Simulation summary

MACE-MPA-0 (machine-learned potential) run on MgLa2SnO6 [R-3], (11-20) surface, 11.4 Å film finished: surface energy γ = 0.99 J/m^2
r2SCAN+D3(BJ) run on CaOCl [C2/m], sheet, 2 layers (remark: doubtful) finished: electron effective mass = 0.85 m₀
DFT-PBEsol run on Pt2 Si4 Ti1 W1 [P4/mmm], neutral vacant Pt site (VPt) (next to 2 Pt, 8 Si and 4 W), 32-atom simulation cell, with respect to the elemental phases finished: defect formation energy = 1.96 eV
PET-OMat-S (machine-learned potential) run on Mo1 S8 V2 W1 [P3m1], neutral vacant S site (Va_{S}) (site 6 of 8), 36-atom simulation cell, with respect to the elemental phases (remark: doubtful: it includes the strain energy of another functional's geometry) finished: defect formation energy = 3.01 eV
DFT-PBEsol run on CuInAl4O8 [F-43m], neutral In-on-Al antisite, 56-atom cell finished: theoretical maximum gap around the Fermi energy = 0.244 eV, theoretical ε(lowest unoccupied) − ε(highest occupied) = 0.244 eV
r2SCAN+D3(BJ) run on Nb1 S4 Sn1 [C2/m], two-dimensional (2D) nanosheet, 1L finished: average nearest-neighbour interatomic distance = 2.498 Å, thickness t measured between outermost atomic centres = 2.871 Å, unit cell dimension a = 3.525 Å, b lattice parameter = 6.429 Å
SOGGA run on Cr1 Mo3 Nb4 [P4/mmm] finished: density of states within about 0.2 eV of the Fermi energy = 0.706 states/eV per atom
HISS run on C1 Ti3 [Immm], (100)-oriented surface, slab thickness = 9.1 Å (remark: doubtful: it includes the strain energy of another functional's geometry) finished: surface energy γ = 2.77 J/m^2
DFT (r2SCAN) run on Al2 Au1 Ca1 Pt1 [P4/nmm], neutral Ca on the Au site (CaAu), supercell of 30 atoms finished: density of states within about 0.4 eV of the Fermi energy = 0.475 states/eV per atom
MS-PBEl run on WO3 [P63cm], N substituting for O (next to 1 W), 1 in 18 (remark: doubtful) finished: theoretical maximum gap around the Fermi energy = 0.794 eV [experimental value: WO3 (P21/c): band gap = 2.7 eV (n-type)]
hybrid DFT (HSE06) run on Cu2 Li1 S1 Se3 Ta1 [Cm] finished: electron effective mass = 0.97 m₀
hybrid DFT (HSE06) run on Cu1 Pd2 Sn1 [P4/mmm], neutral vacant Sn site (VSn), 32-atom simulation cell, with respect to the elemental phases (remark: doubtful: it includes the strain energy of another functional's geometry) finished: defect formation energy = 1.87 eV
SOGGA run on Mn1 S6 Ta2 [C2/m], two-dimensional (2D) nanosheet, 1L finished: density of states within about 0.2 eV of the Fermi energy = 0.327 states/eV per atom, spin polarization near EF = -58.81 %, maximum atom-resolved spin moment = 1.582 Bohr magnetons
SevenNet-l3i5 (machine-learned potential) run on S1 Sb1 Sc2 [R3m], neutral vacant S site (VS), 28-atom simulation cell, with respect to the elemental phases finished: defect formation energy = 4.30 eV
PET-OMat-S (machine-learned potential) run on Ba2 Ga3 In1 [Fmmm], neutral vacant In site (VIn), 24-atom simulation cell, with respect to the elemental phases finished: defect formation energy = 1.27 eV
DFT (r2SCAN) run on anti-CdI2-type dititanium oxide, Re replacing Ti (ReTi), substitution level 1/18 finished: substitutional energy = 2.71 eV
MGGAC run on MgInSnBi [P4mm], (110) surface, 7.3 Å film finished: workfunction = 4.26 eV
DFT-PBEsol run on Mg1 Mn2 O6 Sn1 [R3], N replacing O (NO) (site 1 of 2), substitution level 1/24 finished: total spin moment per cell = 31 Bohr magnetons, maximum atom-resolved spin moment = 3.625 Bohr magnetons
WC run on Ge1 In2 [Fm-3m], (110)-oriented surface, slab thickness = 11.9 Å finished: theoretical energy gap = 0.00 eV
DFT-PBEsol run on CaLaGaSi [Amm2], neutral Si interstitial, 28-atom cell, from the pure elements finished: defect formation energy = 1.08 eV
HSE03+SOC run on Ba1 Ca2 Sn1 [Cmcm], (001)-oriented surface, slab thickness = 9.0 Å finished: workfunction = 2.44 eV
DFT (LDA) run on In3Ga3P2As4 [P1] finished: theoretical ε(lowest unoccupied) − ε(highest occupied) = 0.064 eV
DFT (r2SCAN) run on Mn1 O4 Ti1 [Cccm], neutral vacant Mn site (VMn), supercell of 36 atoms finished: average displacement of first-nearest-neighbor atoms away from the defect site = 0.199 Å, maximum change in position of a host atom = 0.240 Å
MEAM (force field) run on Mn6Fe3Co2Ni [Cm] finished: bulk modulus B0 = 164 GPa